{"formula": "wurtzite GaN", "case": "Al_Ga–F_N, charge +1, spin 1/2, about Cs symmetry, nucleus: Ga with 3 N at 1.94 Å, with the most spin", "xc": "HSE06", "remark": "this charge is never the stable one; the isotropic part lacks core polarization", "gallium-69 hyperfine parameter along the principal axis of weakest coupling [MHz]": 1419, "⁶⁹Ga principal hyperfine coupling constant (second largest in magnitude) [MHz]": 1420, "⁶⁹Ga A-tensor eigenvalue of largest magnitude [MHz]": 1658}